DFT results

Crystal; Symmetry; System; Method; Remark; Result
Mo4S2Te5Se; Pm, no. 6; -; HSE06; -; orientationally averaged effective hole mass (harmonic average) 1.586 mₑ
Ta3MnSe8; Imm2, no. 44; Bi substituting for Se (site 4 of 4), substitution level 1/16; r²SCAN; not the ground state; "mean density of states in a window of roughly ±0.4 eV centred on EF 0.424 states/eV per atom; spin polarisation near the Fermi level -6.53 %; total spin moment per cell 6.508 Bohr magnetons; largest local magnetic moment (spin contribution) 3.544 Bohr magnetons"
Co3GaAl2; P4/mmm; -; PBEsol+DMFT; -; "largest long-lived d-shell local moment in the paramagnetic state 0.178 Bohr magnetons; largest instantaneous d-electron local moment 1.343 Bohr magnetons"
Sr2Ir3CuGe4; C222, no. 21; -; PBEsol; -; mean density of states in a window of roughly ±0.4 eV centred on EF 0.573 states/eV per atom